Computed values

At the PBE level, tetragonal MgO$_{2}$ [P4$_{2}$/mnm] shows a density of 2.647 g/cm³, a mean distance to the nearest neighbour of 1.995 Å, a lattice constant a of 4.761 Å, a lattice constant c of 3.117 Å and a shortest distance from Mg to another atom of 1.995 Å. Experiment gives MgO2 (Pa-3) a density of 3.3 g/cm³.